Mg1 O6 Si1 Y2 (R$\bar{3}$), neutral Mg on the Y site, 40-atom cell, from the pure elements by DFT-HSE06 (remark: doubtful: it includes the strain energy of another functional's geometry) -> E$_{form}$ 6.20 eV
Mo2 Ta1 W5 (I4/mmm), neutral W vacancy (next to 8 W), 32-atom cell, from the pure elements by DFT-HSE06 (remark: doubtful: it includes the strain energy of another functional's geometry) -> E$_{form}$ 5.05 eV
Be1 F3 Rb1 (P2$_{1}$2$_{1}$2$_{1}$), neutral F vacancy (site 1 of 3), 40-atom cell, from the pure elements by DFT-PBEsol -> E$_{form}$ 6.90 eV
Ag1 Al3 Sc4 (Pmmm), neutral Al on the Sc site (next to 8 Al), 32-atom cell, from the pure elements by DFT-PBEsol -> E$_{form}$ 0.82 eV
Au5 In1 Pd6 (Immm), neutral In on the Pd site (next to 6 Au, 2 In and 4 Pd), 36-atom cell, from the pure elements by r²SCAN+SOC (remark: doubtful: it includes the strain energy of another functional's geometry) -> E$_{form}$ -0.39 eV
Ag4Sn3Se8 (R-3m), neutral Se-on-Sn antisite, 30-atom cell, from the pure elements by DFT-PBEsol -> E$_{form}$ 1.75 eV
Al1 Ca1 Mg1 Zn2 (I$\bar{4}$m2), neutral Mg self-interstitial, 25-atom cell, from the pure elements by PET-OMat-S (machine-learned potential) -> E$_{form}$ 1.75 eV
Cd5 Hg1 Se1 Te5 (P3m1), neutral Cd vacancy (site 5 of 5), 36-atom cell, from the pure elements by DFT-PBEsol -> E$_{form}$ 2.56 eV
Ca1 K2 O4 Sn1 (P2/m), neutral K on the Ca site, 32-atom cell, from the pure elements by SevenNet-l3i5+D3(BJ) (machine-learned potential) -> E$_{form}$ 4.88 eV
Co1 Hf2 Ni1 Si2 (R3m), neutral Ni on the Si site (next to 3 Co and 1 Ni), 24-atom cell, from the pure elements by r²SCAN+rVV10 (remark: doubtful: it includes the strain energy of another functional's geometry) -> E$_{form}$ 2.39 eV
Mg2 Si1 (P$\bar{6}$2m), neutral Si self-interstitial, 54-atom cell, Mg-rich by MS-PBEl (remark: doubtful: it includes the strain energy of another functional's geometry) -> E$_{form}$ -0.31 eV
Ga4Al4N5As3 (Cm), neutral Al vacancy (next to 2 N), 32-atom cell, from the pure elements by DFT-r2SCAN -> E$_{form}$ 2.76 eV
Ag1 Au2 (Pnma), neutral Ag on the Au site (site 2 of 2), 24-atom cell, Au-rich by mBEEF (remark: doubtful: it includes the strain energy of another functional's geometry) -> E$_{form}$ 0.13 eV
Mn1 Se8 Ti4 (I$\bar{4}$m2), neutral Ti vacancy, 26-atom cell, from the pure elements by DFT-PBEsol -> E$_{form}$ 3.48 eV
Pb8 S1 Se6 Te1 (Cmmm), neutral Pb vacancy (next to 1 S and 5 Se), 32-atom cell, from the pure elements by DFT-HSE06 (remark: doubtful: it includes the strain energy of another functional's geometry) -> E$_{form}$ 2.79 eV
Eu1 O6 Ta2 (P4/mmm), neutral O vacancy (6-fold site), 36-atom cell, from the pure elements by DFT-HSE06 (remark: doubtful: it includes the strain energy of another functional's geometry) -> E$_{form}$ 5.99 eV
In1 Mg1 Zr2 (I4/mmm), neutral H interstitial, 32-atom cell, from the pure elements by r²SCAN+SOC -> E$_{form}$ -0.66 eV
LaRh2P2 (P3221), neutral La interstitial, 30-atom cell, from the pure elements by LAK (remark: doubtful: it includes the strain energy of another functional's geometry) -> E$_{form}$ 4.16 eV
Nb2IrRh (P4/mmm), neutral Rh-on-Ir antisite, 32-atom cell, from the pure elements by DFT-HSE06 (remark: doubtful: it includes the strain energy of another functional's geometry) -> E$_{form}$ 0.20 eV
Mn2 O3 Ra1 (C2/m), neutral F interstitial, 36-atom cell, from the pure elements by r²SCAN+rVV10 (remark: doubtful: it includes the strain energy of another functional's geometry) -> E$_{form}$ -3.14 eV
Au1 Ge1 Hf4 N2 (P$\bar{6}$m2), neutral Au vacancy, 32-atom cell, from the pure elements by OFR2 (remark: doubtful: it includes the strain energy of another functional's geometry) -> E$_{form}$ 2.52 eV
RaAs2O6 (P-31m), neutral O vacancy, 27-atom cell, from the pure elements by DFT-PBEsol -> E$_{form}$ 3.77 eV
Al1 As3 In2 (P$\bar{3}$m1), neutral Al on the As site (next to 6 In), 24-atom cell, from the pure elements by DFT-r2SCAN (remark: doubtful) -> E$_{form}$ 1.04 eV
PtPd3Ni4Si8 (Pm), neutral Pd vacancy (site 1 of 3), 32-atom cell, from the pure elements by DFT (LDA) (remark: doubtful: it includes the strain energy of another functional's geometry) -> E$_{form}$ 2.62 eV
Cd1 Li1 P1 Se4 (I$\bar{4}$), neutral Cd on the Li site, 35-atom cell, from the pure elements by MACE-MPA-0+D3(BJ) (machine-learned potential) -> E$_{form}$ 1.16 eV
Al4 Cu1 Pt1 (C2/m), neutral Al vacancy (next to 1 Cu and 3 Pt), 36-atom cell, from the pure elements by DFT-r2SCAN (remark: doubtful) -> E$_{form}$ 2.37 eV
S6 Se2 Sn3 Ti1 (P3m1), neutral S vacancy (site 4 of 6), 36-atom cell, from the pure elements by r²SCAN+D3(BJ) -> E$_{form}$ 1.61 eV
Ba5 Pd2 Sn1 (Fmmm), neutral H interstitial, 32-atom cell, from the pure elements by DFT-PBEsol (remark: doubtful) -> E$_{form}$ -0.72 eV
Br1 Cl2 Ru1 (Cc), neutral Ru vacancy, 32-atom cell, from the pure elements by DFT-r2SCAN (remark: doubtful: it includes the strain energy of another functional's geometry) -> E$_{form}$ 2.21 eV
Al4 As3 In4 Sb5 (Cm), neutral Sb on the As site (site 1 of 2), 32-atom cell, from the pure elements by DFT-PBEsol -> E$_{form}$ 0.45 eV
ordered TaAs$_{0.4}$P$_{0.6}$ (P$\bar{6}$m2), neutral Ta vacancy (site 3 of 3), 30-atom cell, from the pure elements by r²SCAN+SOC (remark: doubtful: it includes the strain energy of another functional's geometry) -> E$_{form}$ 4.46 eV
As2 Ga1 In5 N4 (Cm), neutral Ga self-interstitial, 24-atom cell, from the pure elements by DFT-r2SCAN -> E$_{form}$ 2.76 eV